{"formula": "hafnium oxide HfO2", "sg": "Pmn21, #31", "xc": "PET-OMat-S+D3(BJ) (machine-learned potential)", "κl,avg (300 K) [W/m·K]": 11.99, "isotopically pure lattice thermal conductivity κ_pure at room temperature, averaged over x, y and z [W/m·K]": 12.03, "experimental value": "HfO2 (monoclinic, P21/c): thermal conductivity 1.67 W/(m K) (311 K)"}
{"formula": "tin silicide SnSi3", "sg": "P-4m2, #115", "case": "at 0.5 GPa", "xc": "PET-MAD-S 1.6 (machine-learned potential)", "κl,avg (300 K) [W/m·K]": 59.71, "κL perpendicular to c at room temperature [W/m·K]": 65.01, "c-axis component of the lattice thermal conductivity tensor at room temperature [W/m·K]": 49.12, "isotopically pure lattice thermal conductivity κ_pure at room temperature, averaged over x, y and z [W/m·K]": 66.41}
{"formula": "gallium aluminum nitride GaAl7N8", "sg": "Cmmm, #65", "case": "ε_biax = -2% in the (001) plane", "xc": "PET-OMat-S (machine-learned potential)", "κl,avg (300 K) [W/m·K]": 34.25, "isotopically pure lattice thermal conductivity κ_pure at room temperature, averaged over x, y and z [W/m·K]": 34.41}
{"formula": "In2Al2P3N", "sg": "Pmm2, #25", "xc": "PET-OMat-S+D3(BJ) (machine-learned potential)", "κl,avg (300 K) [W/m·K]": 15.12, "isotopically pure lattice thermal conductivity κ_pure at room temperature, averaged over x, y and z [W/m·K]": 15.14}